r²SCAN gives tetragonal La2YRh4Ga3 in P-4m2 a permittivity at 633 nm (ε1) of 6.1 and a permittivity at 633 nm (ε2) of 20.

r²SCAN+rVV10 predicts that monoclinic Ba5Au2N2 in C2/m has a nearest neighbours (Ba–N) of 2.42 Å and a nearest neighbours (Au–Au) of 2.81 Å.